| Crystal | Symmetry | Case | Functional | Result | expt. |
|---|---|---|---|---|---|
| H3AsO3 | R3 | - | HSE06 | computed band gap 5.90 eV | - |
| KBi2InO6 | R3 | - | r²SCAN | ρ 7.58 g/cm^3; decomposition energy (negative if stable) 32 meV/atom; E_coh 3.88 eV atom⁻¹ | - |
| AlLu3 | P-62m | - | PBE | formation energy per atom -0.10 eV atom⁻¹ | - |
| Ti2PbC | P63/mmc | - | r2SCAN+rVV10 | ρ 8.48 g/cm^3; decomposition energy (negative if stable) -37 meV/atom; E_coh 5.87 eV atom⁻¹; DOS(EF) 0.50 per eV per atom | density = 8.55 g/cm³ (theoretical density from lattice parameters) |
| Ba6Te4O12Br4 | C2/m | temperature: 300 | r2SCAN+rVV10 | κL along the highest-κ direction at 300 K (r2SCAN, BTE) 1.29 W m⁻¹ K⁻¹; average LTC at 300 K excluding isotope scattering, from r2SCAN Boltzmann transport calculations 0.99 W m⁻¹ K⁻¹; four-phonon contribution to the total scattering rate of heat-carrying phonons at 300 K (BTE, r2SCAN) 14 %; phonon mean free path at which the normalized cumulative κL reaches 0.5 (BTE with r2SCAN, T = 300 K) 13.7 nm | - |
| ordered In0.5Al0.5Te | I4/mcm | - | r2SCAN+rVV10 | formation energy per atom -0.45 eV atom⁻¹ | - |
| DyMoB4 | Pbam | - | r2SCAN, Reuss's bound at 300 K | bulk modulus in the Reuss approximation at T = 300 K from the r2SCAN meta-GGA 216.5 GPa | - |
| cubic perovskite TaNaO3 | - | - | PBEsol, harmonic | lowest zone-centre optic phonon wavenumber calculated with PBEsol (negative when imaginary) -59 cm-1; highest zone-centre vibrational frequency in PBEsol neglecting LO–TO splitting 580 cm-1; lowest cell-doubling zone-boundary phonon frequency from PBEsol (imaginary frequencies given as negative) -120 cm-1; most negative imaginary-mode wavenumber calculated with the PBEsol functional (0 if none) -120 cm-1; maximum phonon frequency (PBEsol) 968 cm-1; ω_tilt of the octahedra (PBEsol, negative if imaginary) -120 cm-1 | - |
| Zn5Sb2Br4 | C2 | - | r2SCAN+rVV10 | magnetization M 0.00 Bohr magnetons per atom | - |
| Fe2P-type Pt2Ge | - | - | r²SCAN | planar-surface αs 44 %; LSPR quality factor −ε′/ε″ (λ = 800 nm) 0.00; spectral reflectance at 800 nm 54 %; visible light transmittance of a film 10 nm thick 16 %; reflectance contrast between polarisations at 800 nm 8 points; principal plasma energy ratio ħω_p,mid/ħω_p,max 0.74 | - |
| CuBa3Li2As3 | P-6m2 | gap: HSE06, wavelength: 589, thickness: 500 | PBE with independent particles and HSE06's gap | IPA optical dielectric constant 10.07 | - |
| SnCaP2Se6 | Pc | - | r2SCAN, of the electrons alone, at long wavelengths | n 2.755; refractive index anisotropy (Δn) 0.034 | - |
| AlNa3F6 | C2/m | - | r2SCAN+rVV10 | ρ 2.51 g/cm^3; E_coh 4.58 eV atom⁻¹ | AlNa3F6 (cryolite, P21/c): density = 2.98 g/cm³ (mineral specific gravity) |
| NbCd2AgF6 | P-31m | - | vdW-DF3-opt2 | volume per atom 15.8 Å^3/atom | - |
| TlSbSe2 | R3m | - | HSE06 | computed band gap 0.50 eV | TlSbSe2 (monoclinic, P21): band gap = 0.82 eV (single crystal) |
| NiSi4P3 | Pmmn | spin-paired calculation | r²SCAN | ρ 3.06 g/cm^3; E_coh 4.39 eV atom⁻¹; DOS(EF) 0.242 per eV per atom | - |
| NiAs-type TiSb | P63/mmc | - | r²SCAN | ρ 6.39 g/cm^3; decomposition energy (negative if stable) -59 meV/atom; E_coh 4.18 eV atom⁻¹; DOS(EF) 0.83 per eV per atom | - |
| BeGeN2 | Pmc21 | - | r²SCAN | Fröhlich polaron coupling constant αe of conduction-band electrons 0.60; Eb of the large electron polaron 64.1 meV; hole Fröhlich coupling constant α 1.23; Fröhlich polaron binding energy for holes 132.0 meV; high-frequency dielectric constant ε∞ used in the polaron model 4.90; zero-frequency permittivity ε(0) used in polaron modelling 9.2 | - |
| HgK4P2 | R-3m | temperature: 300 | r2SCAN+rVV10 | κL along the highest-κ direction at 300 K (r2SCAN, BTE) 1.49 W m⁻¹ K⁻¹; lattice thermal conductivity along the least conductive direction at 300 K (BTE, r2SCAN) 1.45 W m⁻¹ K⁻¹; κL anisotropy (max/min) at 300 K from the r²SCAN phonon BTE 1.02; average LTC at 300 K excluding isotope scattering, from r2SCAN Boltzmann transport calculations 1.48 W m⁻¹ K⁻¹; mean relative phonon linewidth at 300 K (dispersion-corrected r2SCAN) 3.8 %; relative coherence contribution to the lattice thermal conductivity at 300 K (dispersion-corrected r2SCAN) 7 % | - |
| Cu2HfSi2 | I4/mmm | - | r²SCAN | ρ 8.59 g/cm^3; decomposition energy (negative if stable) 19 meV/atom; E_coh 5.11 eV atom⁻¹; DOS(EF) 0.20 per eV per atom | - |
| KC2N3 | P2/c | - | DD-RSH-CAM | computed band gap 5.58 eV | - |
| IrNaS2 | P63/mmc | - | DD-r2SCANH with spin-orbit coupling | computed band gap 2.07 eV | - |
| spinel Co2CuS4 | - | - | phonons alone in r2SCAN, at 300 K | electron MFP at 300 K from r²SCAN 2.4 nm | - |
| PaSe | R-3m | no spin | r²SCAN | formation energy per atom -1.31 eV atom⁻¹ | - |